First-principles data

| Formula | Symmetry | Theory | Remark | Result |
|---|---|---|---|---|
| tetragonal K₅Te₃ | I4/m, tetragonal | r2SCAN+rVV10 | - | shortest Te–Te distance 2.81 Å; shortest K–K distance 3.19 Å; nearest-neighbour bond length d(K–Te) 3.40 Å |
| Pt2Sb | C2/m | r2SCAN | - | spectral reflectance R(λ) at 450 nm 57 %; spectral reflectance R(λ) at 550 nm 60 %; spectral reflectance R(λ) at 633 nm 62 %; spectral reflectance R(λ) at 650 nm 63 % |
| tetragonal Rb₅Cs₂O₂Br₃ | I4/mmm, tetragonal | r2SCAN+rVV10 shifted to the HSE06 gap | - | long-wavelength refractive index 1.66; optical dielectric constant 2.77; RI at 589 nm 1.74; long-wavelength birefringence 0.066; birefringence at 589 nm 0.136; threshold energy for direct absorption of 1 per micrometer 2.17 eV |
| rhombohedral Ni₂SrP | R3̄m, rhombohedral | r2SCAN | - | magnitude of the Ni quadrupole coupling constant 17.7 MHz; highest NQR transition frequency for Ni 8.83 MHz; principal EFG component Vzz at the P site 2.92 ×10²¹ V/m²; asymmetry parameter of the electric field gradient at P 0.00 |
| tetragonal IrRuSrB₂ | I4̄m2, tetragonal | r2SCAN | - | mean atomic volume 16.7 Å^3/atom |
| triclinic C₁₅H₂₆O₃S | P1, triclinic | r2SCAN+rVV10 | - | second-order elastic constant C45 -2.2 GPa; second-order elastic constant C46 -1.1 GPa; second-order elastic constant C56 -1.2 GPa |
| Cs2SrEuSb2 | P-4m2 | r2SCAN+rVV10 | - | magnitude of the Sr quadrupole coupling constant 24.5 MHz; highest NQR transition frequency for Sr 4.08 MHz; principal EFG component Vzz at the Eu site 6.60 ×10²¹ V/m²; asymmetry parameter of the electric field gradient at Eu 0.00; magnitude of the Eu quadrupole coupling constant 144 MHz; highest NQR transition frequency for Eu 43.2 MHz |
| tetragonal GaTiZr | P4/nmm, tetragonal | r2SCAN | - | interband imaginary permittivity ε″ at 3 eV 15; interband imaginary permittivity ε″ at 5 eV 7.0 |
| monoclinic K₆ICl₅ | C2/m, monoclinic | HSE06 | - | theoretical minimum direct energy gap 5.67 eV; theoretical band gap in the presence of spin-orbit coupling 5.42 eV; theoretical direct band gap with SOC 5.42 eV |
| KAgHfCl6 | P-31c | r2SCAN+rVV10 | - | 3p orbital population per K atom (occupied states) 6.0; potassium 3p band centre (filled states only, valence band top at zero) -12.16 eV; 4d orbital population per Ag atom (occupied states) 9.9; silver 4d band centre (filled states only, valence band top at zero) -1.33 eV; 5d orbital population per Hf atom (occupied states) 2.4; 3p orbital population per Cl atom (occupied states) 5.5 |
| tetragonal Pd₅ZrP | P4/mmm, tetragonal | r2SCAN | - | 4d orbital population per Zr atom (occupied states) 2.7; occupied Zr 4d band centre relative to EF -3.65 eV; 4d orbital population per Pd atom (occupied states) 9.2; occupied Pd 4d band centre relative to EF -3.83 eV; 3p orbital population per P atom (occupied states) 3.6; occupied P 3p band centre relative to EF -5.36 eV |
| rhombohedral PrHAt₂ | R3m, rhombohedral | HSE06 | 4f levels left out | theoretical band gap Eg 3.20 eV |
| tetragonal Sn₃RuY | I4mm, tetragonal | r2SCAN | - | ⟨V_Bader⟩(Y) 19.0 Å³; ⟨V_Bader⟩(Ru) 23.6 Å³; ⟨V_Bader⟩(Sn) 26.3 Å³ |
| Sc5Mg2NiPd2 | P4/mbm | r2SCAN | - | spectral reflectance R(λ) at 450 nm 49 %; spectral reflectance R(λ) at 550 nm 55 %; spectral reflectance R(λ) at 633 nm 59 %; spectral reflectance R(λ) at 650 nm 60 % |
| Gd3RuO7 | Cmcm | r2SCAN | - | effective mass of holes in the b direction 1.8 m₀; effective hole mass along the crystallographic c axis 4.3 m₀; hole mass along the a-axis 7.2 m₀ |
| orthorhombic CuPd₈Sb₂ | Immm, orthorhombic | r2SCAN | - | E_f -0.33 eV atom⁻¹ |
| trigonal PaS₂O₈Cl | P3̄m1, trigonal | r2SCAN | - | electron density-of-states effective mass 7.1 m₀; effective conduction band density of states (300 K) 4.7e+20 cm⁻³; energy separation to the next conduction band 0.04 eV; hole eff. mass 3.6 m₀; hole density-of-states effective mass 6.9 m₀; effective density of states in the valence band at 300 K 4.6e+20 cm⁻³ |
| TaV5Ga6 | P2/m | r2SCAN | - | net magnetization 0.00 μ_B/atom |
| triclinic C₁₅H₁₁Cl₂NOS | P1̄, triclinic | r2SCAN+rVV10 | - | magnitude of the N quadrupole coupling constant 4.27 MHz; highest NQR transition frequency for N 3.35 MHz; principal EFG component Vzz at the S site -28.2 ×10²¹ V/m²; asymmetry parameter of the electric field gradient at S 0.58; magnitude of the S quadrupole coupling constant 47.4 MHz; highest NQR transition frequency for S 25.0 MHz |
| monoclinic SnLiF₅ | C2/c, monoclinic | r2SCAN + SOC | - | valence-band spin-splitting energy 0.00 meV; linear-in-k valence-band spin-splitting parameter 0.00 eV Å; spin-splitting energy ΔE (CB) 0.00 meV; spin-splitting coefficient αCB 0.00 eV Å |
| rhombohedral Nb₃LaSr₃O₁₂ | R3, rhombohedral | r2SCAN | - | Pugh's ductility index (B/G) 2.05; longitudinal sound velocity 6.09 km s⁻¹; vt 3.31 km s⁻¹; average sound velocity 3.70 km s⁻¹; Debye temperature TD 464 K; minimum lattice thermal conductivity κ_min 1.3 W/(m K) |
| tetragonal Pd₂Mg₉Sr | I4₁/amd, tetragonal | r2SCAN | - | interband imaginary permittivity ε″ at 0.5 eV 126; interband imaginary permittivity ε″ at 0.75 eV 62; interband imaginary permittivity ε″ at 1 eV 37; interband imaginary permittivity ε″ at 1.25 eV 24; interband imaginary permittivity ε″ at 1.5 eV 17; interband imaginary permittivity ε″ at 2 eV 9.9 |
| orthorhombic SnSr₂BaS₄ | Imma, orthorhombic | r2SCAN+rVV10 shifted to the HSE06 gap | - | refractive index along the a axis at 589 nm 2.60; real part of the refractive index for E ∥ b at 589 nm 2.62; refractive index for 589 nm light polarised parallel to the c-axis 2.60 |
| triclinic C₈H₆O₄S₂W | P1̄, triclinic | HSE06 | - | theoretical minimum direct energy gap 2.53 eV; theoretical band gap in the presence of spin-orbit coupling 2.53 eV; theoretical direct band gap with SOC 2.53 eV |